DFT results

crystal, space group, case, theory, remark, result, expt.
antiperovskite La3AlC, -, "Sn_Al defect, 1/8 substitution", PBEsol, -, substitution energy E_sub -1.69 eV, -
rutile SnO2, P42/mnm, "(100) surface, 7.2 Å film", LDA, -, electron affinity χ 6.71 eV, SnO2 (P42/mnm): electron affinity = 4.9 eV
hessite (silver telluride), -, "(010)-oriented surface, t_film = 4.4 Å", SevenNet-l3i5 (machine-learned potential), -, specific surface energy 0.17 J/m², -
C2 Si1 Ti1, R3m, "Sb_Si defect, 1/7 substitution", PBEsol, "doubtful: the moment doesn't fit the electron count, so bands are partly filled on this k-mesh", net spin magnetic moment per cell 0.553 μB; largest on-site spin moment 0.038 μB, -
HfZr2TiO8, Pm, "neutral Ti-on-Zr antisite (4-fold site), 24-atom cell, from the pure elements", PBE, -, E_form 1.22 eV, -
Al9 Ta2 Ti1, C2/m, -, LDA, -, formation enthalpy -0.37 eV/atom, -
Nb1 P2 Ta1(11-20) surface, P-6m2, t_film = 10.0 Å, PBE, -, specific surface energy 2.44 J/m², -
As1 Ga2 N1(010) surface, Cm, t_film = 5.3 Å, PBEsol, -, electron affinity χ 4.21 eV, -
Ir1 Mo1(10-10) surface, R-3m, t_film = 5.5 Å, r2SCAN+rVV10, -, WF 4.68 eV, -
Ge3 N8 Si3, P-6, -, SCAN, -, theoretical largest E_g near the Fermi energy 3.715 eV; theoretical energy gap between occupied and unoccupied states 3.715 eV, -
MgZn3O4, Pm-3m, "neutral Mg vacancy, 32-atom cell", PBEsol, "doubtful: the moment doesn't fit the electron count, so bands are partly filled on this k-mesh", net spin magnetic moment per cell 1 μB; largest on-site spin moment 0.056 μB, -
Li1 N3 Si2, -, "thin (110)-oriented layer, thickness: approx. 9 Å, indexing: ordered cell, substitution: Ag for outermost Li", PBE0@PBE, -, theoretical direct band gap 4.937 eV, -
In2GaSb3, P3m1, -, PET-OMat-S (machine-learned potential), -, lowest optical-branch frequency at the BZ center (negative for an imaginary mode) 24.95 cm-1, -
Br6 Pb1 Ti1, R3, -, LDA, -, volume 29.5 Å^3/atom, -
lithium aluminate (LiAlO2), P41212, "Li_Al⁰ defect, pure-element reservoirs, 32-atom supercell", PBEsol, -, E_form 8.14 eV, -
hafnium silicate (HfSiO4), P21/c, "(001)-oriented surface, t_film = 5.0 Å", PBE, -, mean distance to the closest neighbouring atom 1.782 Å; film thickness (nucleus to nucleus) 3.867 Å; minimum nearest-neighbour distance 1.686 Å, -